Relaxed structures from a DFT study of interstitial N at the metastable form of the coincidence interface of C54 TiSi2(001) with N-terminated wurtzite AlN(000-1)

They can include metastable forms and reference structures, such as a clean host or a free molecule. Learned potentials proposed many of the starting structures, and made any amorphous part.

A slab (Al36N37Si54Ti27, net moment 5 μB), relaxed in r2SCAN with the first 30 atoms held:
154
Lattice="9.5153 0 0 4.7153 8.2648 0 0 0 36.88" pbc="T T F"
N 11.171 5.067 13.536
N 3.264 2.288 13.556
N 4.846 5.055 13.551
N 8.016 5.071 13.63
N 9.573 7.799 13.648
N 6.41 7.801 13.685
N 6.425 2.31 13.767
N 9.617 2.317 13.761
N 12.746 7.788 13.779
Al 3.284 0.491 14.213
Al 4.761 3.267 14.203
Al 11.278 3.281 14.186
Al 6.401 5.943 14.205
Al 12.765 5.861 14.19
Al 9.617 5.959 14.163
Al 6.406 0.45 14.312
Al 9.639 0.461 14.348
Al 8.016 3.275 14.295
Si 3.304 4.128 16.388
Si 3.281 1.24 16.669
Si 5.774 5.519 16.674
Si 10.285 5.495 16.679
Si 0.882 0.023 16.814
Si 5.889 0.046 16.786
Ti 5.778 2.685 16.751
Ti 10.445 2.698 16.806
Si 8.1 3.957 16.783
Ti 8.064 6.863 16.813
Ti 12.829 6.898 16.798
Si 8.169 1.311 16.921
N 3.279 0.467 6.528
N 8.024 3.222 6.5
N 12.767 5.977 6.545
N 6.453 0.467 6.555
N 9.625 0.471 6.556
N 4.848 3.222 6.576
N 11.194 3.221 6.564
N 6.425 5.976 6.559
N 9.597 5.973 6.577
Al 3.226 2.26 6.866
Al 6.496 2.332 6.88
Al 9.591 2.356 6.859
Al 7.978 5.007 6.864
Al 11.238 5.04 6.869
Al 4.817 5.106 6.87
Al 6.461 7.808 6.861
Al 9.531 7.844 6.881
Al 12.757 7.755 6.882
N 3.281 2.315 8.841
N 6.425 2.283 8.828
N 9.605 2.274 8.834
N 4.851 5.032 8.841
N 8.02 5.062 8.835
N 11.157 5.059 8.845
N 6.374 7.818 8.83
N 9.612 7.805 8.83
N 12.752 7.849 8.829
Al 3.273 0.463 9.231
Al 12.764 5.985 9.218
Al 6.458 0.47 9.344
Al 9.616 0.472 9.348
Al 4.858 3.212 9.316
Al 8.025 3.212 9.264
Al 11.183 3.213 9.253
Al 6.425 5.982 9.27
Al 9.59 5.978 9.311
N 3.276 0.451 11.196
N 4.869 3.21 11.234
N 11.181 3.212 11.206
N 6.431 5.987 11.211
N 9.585 5.987 11.223
N 12.77 5.998 11.188
N 6.461 0.472 11.289
N 9.614 0.469 11.295
N 8.021 3.211 11.253
Al 4.843 5.064 11.65
Al 11.184 5.06 11.63
Al 3.262 2.289 11.653
Al 8.007 5.061 11.694
Al 6.417 7.807 11.733
Al 9.57 7.811 11.715
Al 6.439 2.308 11.765
Al 9.615 2.309 11.755
Al 12.756 7.797 11.775
Si 4.47 3.385 18.817
Ti 11.665 4.775 18.779
Ti 4.539 0.639 18.869
Si 2.231 2.039 18.876
Si 6.929 2.03 18.922
Si 9.27 3.374 18.927
Ti 6.907 4.778 18.891
Si 4.563 6.165 18.873
Si 9.328 6.17 18.886
Si 6.842 7.52 18.908
Si 11.613 7.517 18.918
Ti 9.312 0.638 19.025
Ti 2.163 0.65 21.038
Si 4.583 2.056 21.001
Si 2.111 3.397 20.992
Si 6.877 3.382 21.044
Ti 4.535 4.761 21.011
Ti 9.276 4.786 21.038
Si 11.693 6.14 21.004
Si 6.934 6.17 21.048
Si 9.236 7.52 21.027
Ti 6.934 0.634 21.052
Si 9.327 2.057 21.084
Si 4.488 7.471 21.075
Ti 3.342 2.711 23.14
Si 3.307 5.452 23.136
Si 0.957 1.298 23.178
Si 5.69 1.319 23.154
Ti 8.104 2.72 23.191
Si 5.745 4.111 23.166
Si 10.512 4.11 23.15
Si 8.064 5.451 23.177
Ti 5.71 6.833 23.2
Ti 10.466 6.844 23.16
Si 8.115 8.223 23.152
Si 12.869 8.228 23.166
Si 3.342 1.296 25.267
Si 8.13 1.298 25.29
Ti 5.712 2.711 25.287
Ti 10.501 2.7 25.268
Si 3.35 4.116 25.261
Si 8.11 4.117 25.329
Si 5.695 5.431 25.341
Si 10.437 5.441 25.284
Ti 8.065 6.845 25.307
Ti 12.853 6.834 25.281
Si 10.476 8.243 25.291
Si 5.727 8.238 25.356
Si 6.926 1.965 27.335
Si 2.232 1.859 27.351
Si 4.381 3.345 27.39
Si 9.346 3.432 27.374
Si 4.549 6.164 27.414
Si 9.239 6.185 27.417
Si 11.647 7.493 27.387
Ti 4.615 0.695 27.493
Ti 9.254 0.683 27.514
Ti 6.898 4.714 27.538
Ti 11.651 4.766 27.47
Si 6.903 7.604 27.582
Si 8.141 2.753 29.326
Si 5.668 2.767 29.428
Ti 6.879 0.578 29.487
Ti 4.141 4.749 29.464
Ti 9.585 4.797 29.463
Si 4.509 7.34 29.543
Si 9.235 7.373 29.545
N 11.622 4.723 29.641
Si 6.945 6.289 29.584
Si 11.664 6.466 29.644

A slab (Al36N36Si54Ti27, net moment 5 μB), relaxed in r2SCAN with the first 30 atoms held:
153
Lattice="9.5153 0 0 4.7153 8.2648 0 0 0 36.88" pbc="T T F"
N 11.171 5.067 13.536
N 3.264 2.288 13.556
N 4.846 5.055 13.551
N 8.016 5.071 13.63
N 9.573 7.799 13.648
N 6.41 7.801 13.685
N 6.425 2.31 13.767
N 9.617 2.317 13.761
N 12.746 7.788 13.779
Al 3.284 0.491 14.213
Al 4.761 3.267 14.203
Al 11.278 3.281 14.186
Al 6.401 5.943 14.205
Al 12.765 5.861 14.19
Al 9.617 5.959 14.163
Al 6.406 0.45 14.312
Al 9.639 0.461 14.348
Al 8.016 3.275 14.295
Si 3.304 4.128 16.388
Si 3.281 1.24 16.669
Si 5.774 5.519 16.674
Si 10.285 5.495 16.679
Si 0.882 0.023 16.814
Si 5.889 0.046 16.786
Ti 5.778 2.685 16.751
Ti 10.445 2.698 16.806
Si 8.1 3.957 16.783
Ti 8.064 6.863 16.813
Ti 12.829 6.898 16.798
Si 8.169 1.311 16.921
N 3.279 0.467 6.53
N 8.025 3.222 6.501
N 12.767 5.977 6.547
N 6.453 0.467 6.555
N 9.625 0.471 6.556
N 4.849 3.222 6.576
N 11.195 3.221 6.565
N 6.425 5.976 6.559
N 9.597 5.973 6.578
Al 3.226 2.26 6.866
Al 6.496 2.332 6.88
Al 9.591 2.356 6.86
Al 7.979 5.007 6.864
Al 11.238 5.039 6.869
Al 4.818 5.105 6.87
Al 6.46 7.808 6.862
Al 9.531 7.844 6.882
Al 12.756 7.755 6.883
N 3.281 2.315 8.842
N 6.425 2.283 8.828
N 9.604 2.274 8.834
N 4.851 5.032 8.842
N 8.02 5.062 8.835
N 11.156 5.059 8.846
N 6.374 7.818 8.831
N 9.612 7.805 8.83
N 12.752 7.849 8.829
Al 3.273 0.463 9.231
Al 12.764 5.985 9.218
Al 6.458 0.47 9.345
Al 9.616 0.472 9.348
Al 4.858 3.212 9.316
Al 8.025 3.212 9.264
Al 11.183 3.213 9.252
Al 6.425 5.982 9.271
Al 9.59 5.978 9.311
N 3.276 0.451 11.196
N 4.869 3.21 11.234
N 11.181 3.212 11.206
N 6.431 5.987 11.211
N 9.585 5.987 11.224
N 12.77 5.998 11.188
N 6.461 0.472 11.289
N 9.614 0.469 11.295
N 8.021 3.211 11.253
Al 11.184 5.06 11.629
Al 3.263 2.289 11.653
Al 4.843 5.064 11.65
Al 8.007 5.061 11.694
Al 6.417 7.807 11.733
Al 9.57 7.812 11.714
Al 6.439 2.308 11.765
Al 9.615 2.31 11.755
Al 12.756 7.797 11.775
Si 4.47 3.385 18.812
Ti 11.666 4.772 18.78
Ti 4.539 0.637 18.87
Si 2.228 2.038 18.875
Si 6.929 2.031 18.92
Si 9.267 3.377 18.928
Ti 6.904 4.78 18.889
Si 4.565 6.167 18.869
Si 9.326 6.167 18.889
Si 6.841 7.517 18.909
Si 11.617 7.514 18.915
Ti 9.312 0.639 19.024
Ti 6.935 0.633 21.043
Ti 2.163 0.651 21.039
Si 4.578 2.054 21
Si 2.112 3.396 20.998
Si 6.876 3.385 21.042
Ti 4.536 4.76 21.003
Ti 9.275 4.786 21.046
Si 11.694 6.135 20.999
Si 9.228 7.523 21.031
Si 9.328 2.052 21.088
Si 6.936 6.168 21.052
Si 4.492 7.472 21.073
Si 5.696 1.32 23.14
Ti 3.346 2.705 23.146
Si 3.312 5.441 23.127
Ti 10.465 6.835 23.143
Si 0.953 1.303 23.194
Ti 8.102 2.722 23.184
Si 5.748 4.114 23.156
Si 10.513 4.093 23.16
Si 8.06 5.446 23.193
Ti 5.709 6.835 23.205
Si 8.112 8.238 23.172
Si 12.867 8.232 23.154
Ti 12.854 6.824 25.248
Si 3.305 1.316 25.311
Si 8.137 1.305 25.285
Ti 5.719 2.712 25.263
Ti 10.503 2.702 25.32
Si 3.366 4.11 25.26
Si 10.431 5.451 25.266
Ti 8.084 6.862 25.321
Si 10.482 8.237 25.265
Si 8.13 4.085 25.357
Si 5.726 5.445 25.355
Si 5.735 8.224 25.368
Si 6.893 1.904 27.327
Si 11.631 7.475 27.31
Ti 4.599 0.682 27.444
Si 4.422 3.345 27.373
Si 9.395 3.421 27.446
Ti 11.674 4.816 27.406
Si 4.521 6.163 27.402
Si 9.264 6.155 27.446
Ti 9.244 0.673 27.494
Ti 6.882 4.661 27.535
Si 2.186 1.99 27.603
Si 6.946 7.696 27.582
Si 8.051 2.634 29.295
Si 5.522 2.567 29.412
Ti 6.77 0.331 29.461
Si 2.03 3.471 29.55
Ti 4.336 4.788 29.507
Si 6.767 6.299 29.49
Si 4.309 7.313 29.495
Si 9.076 7.377 29.526
Ti 9.3 4.832 29.555

A slab (Al36N36Si54Ti27, net moment 5 μB), relaxed in r2SCAN with the first 30 atoms held:
153
Lattice="9.5153 0 0 4.7153 8.2648 0 0 0 36.88" pbc="T T F"
N 11.171 5.067 13.536
N 3.264 2.288 13.556
N 4.846 5.055 13.551
N 8.016 5.071 13.63
N 9.573 7.799 13.648
N 6.41 7.801 13.685
N 6.425 2.31 13.767
N 9.617 2.317 13.761
N 12.746 7.788 13.779
Al 3.284 0.491 14.213
Al 4.761 3.267 14.203
Al 11.278 3.281 14.186
Al 6.401 5.943 14.205
Al 12.765 5.861 14.19
Al 9.617 5.959 14.163
Al 6.406 0.45 14.312
Al 9.639 0.461 14.348
Al 8.016 3.275 14.295
Si 3.304 4.128 16.388
Si 3.281 1.24 16.669
Si 5.774 5.519 16.674
Si 10.285 5.495 16.679
Si 0.882 0.023 16.814
Si 5.889 0.046 16.786
Ti 5.778 2.685 16.751
Ti 10.445 2.698 16.806
Si 8.1 3.957 16.783
Ti 8.064 6.863 16.813
Ti 12.829 6.898 16.798
Si 8.169 1.311 16.921
N 3.279 0.467 6.529
N 8.025 3.222 6.5
N 12.767 5.977 6.546
N 6.453 0.467 6.555
N 9.625 0.471 6.556
N 4.849 3.222 6.576
N 11.194 3.221 6.564
N 6.425 5.976 6.559
N 9.597 5.973 6.577
Al 3.226 2.26 6.866
Al 6.496 2.332 6.88
Al 9.591 2.356 6.86
Al 7.978 5.007 6.863
Al 11.238 5.04 6.869
Al 4.818 5.106 6.87
Al 6.461 7.808 6.861
Al 9.531 7.844 6.881
Al 12.756 7.755 6.882
N 3.281 2.316 8.841
N 6.425 2.283 8.828
N 9.605 2.274 8.834
N 4.85 5.032 8.841
N 8.02 5.062 8.835
N 11.156 5.059 8.845
N 6.374 7.818 8.83
N 9.612 7.805 8.83
N 12.752 7.849 8.829
Al 3.273 0.463 9.231
Al 12.764 5.985 9.218
Al 6.458 0.47 9.344
Al 9.616 0.472 9.348
Al 4.858 3.212 9.316
Al 8.025 3.212 9.264
Al 11.183 3.213 9.253
Al 6.425 5.982 9.27
Al 9.59 5.978 9.311
N 3.276 0.451 11.196
N 4.869 3.21 11.234
N 11.181 3.212 11.206
N 6.431 5.987 11.211
N 9.585 5.987 11.223
N 12.77 5.998 11.188
N 6.461 0.472 11.289
N 9.614 0.469 11.295
N 8.021 3.211 11.253
Al 4.843 5.064 11.65
Al 11.184 5.061 11.63
Al 3.263 2.289 11.653
Al 8.006 5.061 11.694
Al 6.417 7.807 11.733
Al 9.57 7.812 11.715
Al 6.439 2.308 11.764
Al 9.615 2.309 11.755
Al 12.756 7.797 11.775
Si 4.471 3.384 18.817
Ti 11.666 4.774 18.78
Ti 4.539 0.638 18.869
Si 2.23 2.039 18.875
Si 6.929 2.03 18.922
Si 9.27 3.375 18.927
Ti 6.905 4.778 18.89
Si 4.564 6.165 18.873
Si 9.327 6.169 18.887
Si 6.84 7.518 18.907
Si 11.614 7.516 18.918
Ti 9.312 0.638 19.023
Ti 2.162 0.649 21.037
Si 4.58 2.053 21.003
Si 2.113 3.397 20.993
Si 6.876 3.382 21.043
Ti 4.534 4.759 21.011
Ti 9.275 4.786 21.04
Si 11.694 6.137 21.005
Si 6.936 6.169 21.049
Si 9.231 7.521 21.029
Ti 6.931 0.634 21.053
Si 9.326 2.054 21.083
Si 4.488 7.473 21.073
Ti 3.344 2.712 23.142
Si 10.514 4.107 23.15
Si 3.31 5.447 23.138
Si 0.954 1.299 23.178
Si 5.692 1.322 23.16
Ti 8.105 2.724 23.185
Si 5.748 4.108 23.167
Si 8.06 5.446 23.187
Ti 5.711 6.835 23.198
Ti 10.464 6.842 23.155
Si 8.117 8.236 23.157
Si 12.867 8.226 23.162
Si 3.309 1.307 25.292
Si 8.127 1.299 25.279
Ti 5.71 2.71 25.297
Ti 10.487 2.705 25.267
Si 3.361 4.115 25.269
Si 8.127 4.099 25.348
Si 5.712 5.433 25.337
Si 10.433 5.441 25.282
Ti 12.854 6.828 25.273
Ti 8.054 6.86 25.307
Si 5.724 8.243 25.349
Si 10.479 8.232 25.284
Si 6.926 1.91 27.328
Si 2.225 1.977 27.404
Si 9.425 3.406 27.445
Ti 11.66 4.729 27.442
Si 4.543 6.164 27.377
Si 9.226 6.168 27.387
Si 11.637 7.433 27.396
Ti 4.629 0.691 27.455
Ti 9.247 0.685 27.483
Si 4.358 3.341 27.457
Ti 6.893 4.668 27.548
Si 6.938 7.728 27.646
Si 8.119 2.688 29.298
Si 5.626 2.642 29.422
Ti 6.869 0.457 29.504
Ti 4.534 4.885 29.499
Ti 9.314 4.912 29.501
Si 11.716 6.134 29.516
Si 6.905 6.252 29.536
Si 4.482 7.395 29.463
Si 9.129 7.431 29.458

A slab (Al36N36Si54Ti27, net moment 5 μB), relaxed in r2SCAN with the first 30 atoms held:
153
Lattice="9.5153 0 0 4.7153 8.2648 0 0 0 36.88" pbc="T T F"
N 11.171 5.067 13.536
N 3.264 2.288 13.556
N 4.846 5.055 13.551
N 8.016 5.071 13.63
N 9.573 7.799 13.648
N 6.41 7.801 13.685
N 6.425 2.31 13.767
N 9.617 2.317 13.761
N 12.746 7.788 13.779
Al 3.284 0.491 14.213
Al 4.761 3.267 14.203
Al 11.278 3.281 14.186
Al 6.401 5.943 14.205
Al 12.765 5.861 14.19
Al 9.617 5.959 14.163
Al 6.406 0.45 14.312
Al 9.639 0.461 14.348
Al 8.016 3.275 14.295
Si 3.304 4.128 16.388
Si 3.281 1.24 16.669
Si 5.774 5.519 16.674
Si 10.285 5.495 16.679
Si 0.882 0.023 16.814
Si 5.889 0.046 16.786
Ti 5.778 2.685 16.751
Ti 10.445 2.698 16.806
Si 8.1 3.957 16.783
Ti 8.064 6.863 16.813
Ti 12.829 6.898 16.798
Si 8.169 1.311 16.921
N 3.279 0.467 6.529
N 8.024 3.222 6.501
N 12.767 5.977 6.547
N 6.453 0.467 6.555
N 9.625 0.471 6.556
N 4.849 3.222 6.576
N 11.194 3.221 6.565
N 6.425 5.976 6.559
N 9.597 5.973 6.577
Al 3.225 2.26 6.866
Al 6.496 2.332 6.88
Al 9.591 2.356 6.86
Al 7.978 5.007 6.864
Al 11.238 5.039 6.869
Al 4.818 5.106 6.87
Al 6.461 7.808 6.862
Al 9.531 7.844 6.882
Al 12.756 7.755 6.883
N 3.281 2.315 8.842
N 6.425 2.283 8.829
N 9.604 2.274 8.834
N 4.851 5.032 8.842
N 8.02 5.062 8.835
N 11.156 5.059 8.846
N 6.374 7.818 8.831
N 9.612 7.805 8.83
N 12.752 7.849 8.829
Al 3.273 0.463 9.231
Al 12.764 5.985 9.218
Al 6.458 0.469 9.345
Al 9.616 0.472 9.348
Al 4.858 3.212 9.316
Al 8.025 3.212 9.264
Al 11.183 3.213 9.252
Al 6.425 5.982 9.271
Al 9.59 5.978 9.312
N 3.276 0.451 11.196
N 4.869 3.21 11.234
N 11.181 3.212 11.206
N 6.431 5.987 11.211
N 9.585 5.987 11.224
N 12.77 5.998 11.188
N 6.461 0.472 11.289
N 9.614 0.469 11.295
N 8.021 3.211 11.253
Al 11.184 5.06 11.629
Al 3.262 2.289 11.653
Al 4.843 5.064 11.65
Al 8.007 5.061 11.694
Al 6.417 7.807 11.733
Al 9.57 7.812 11.714
Al 6.439 2.308 11.765
Al 9.615 2.31 11.755
Al 12.756 7.797 11.775
Si 4.469 3.384 18.818
Ti 11.666 4.774 18.785
Ti 4.539 0.638 18.873
Si 2.231 2.04 18.876
Si 6.927 2.029 18.918
Si 9.27 3.377 18.925
Ti 6.905 4.778 18.885
Si 4.564 6.166 18.871
Si 9.327 6.169 18.888
Si 6.841 7.52 18.905
Si 11.615 7.513 18.919
Ti 9.312 0.639 19.02
Ti 2.163 0.649 21.038
Ti 6.931 0.636 21.047
Si 4.577 2.055 21.007
Si 2.113 3.395 21.003
Si 6.88 3.384 21.034
Ti 4.532 4.763 21.011
Ti 9.282 4.784 21.04
Si 11.693 6.138 21.015
Si 6.939 6.164 21.038
Si 9.233 7.52 21.039
Si 9.326 2.055 21.077
Si 4.48 7.478 21.067
Si 5.75 4.096 23.145
Si 0.949 1.32 23.174
Si 5.688 1.304 23.151
Ti 3.346 2.713 23.16
Ti 8.101 2.714 23.176
Si 10.516 4.105 23.166
Si 3.311 5.441 23.15
Si 8.064 5.449 23.17
Ti 5.71 6.841 23.166
Ti 10.465 6.833 23.177
Si 8.112 8.245 23.169
Si 12.861 8.234 23.162
Si 3.302 1.339 25.335
Si 8.105 1.302 25.284
Ti 5.732 2.693 25.271
Ti 10.491 2.723 25.298
Si 3.359 4.096 25.335
Si 8.141 4.089 25.298
Si 5.71 5.45 25.265
Si 10.473 5.442 25.339
Ti 8.082 6.85 25.302
Ti 12.845 6.834 25.269
Si 5.716 8.245 25.291
Si 10.472 8.235 25.316
Si 6.923 1.948 27.398
Si 9.325 3.422 27.448
Si 4.625 3.454 27.357
Ti 6.907 4.794 27.409
Si 4.621 6.187 27.376
Si 11.607 7.431 27.41
Ti 9.239 0.586 27.455
Ti 4.546 0.693 27.479
Si 2.051 1.91 27.483
Ti 11.723 4.758 27.535
Si 9.262 6.128 27.453
Si 6.878 7.676 27.45
Si 3.411 2.697 29.201
Si 13.238 6.944 29.427
Ti 6.858 0.529 29.493
Si 9.077 2.184 29.47
Ti 4.958 4.761 29.545
Si 6.86 6.536 29.478
Si 9.315 7.292 29.523
Si 6.786 3.069 29.561
Ti 8.739 4.778 29.572
